Computed values

Task: estimate the r²SCAN with HSE06 band edges result for antisite germanium on the lutetium sublattice in Lu₂Ge₂O₇ (P-1, No. 2) (2i, frac. coords. 0.23 0.45 0.24, growth conditions minimizing the defect's E_form).
Answer: formation energy with Fermi level in mid gap 1.27 eV

Task: estimate the r²SCAN+rVV10 with HSE06 band edges result for Sn on Sb's site in cubic K3Sb (Fm-3m).
Answer: transition level above valence band (+1/0) 0.55 eV, transition level below conduction band (+1/0) 0.92 eV, transition level above valence band (0/-1) 1.18 eV and transition level below conduction band (0/-1) 0.29 eV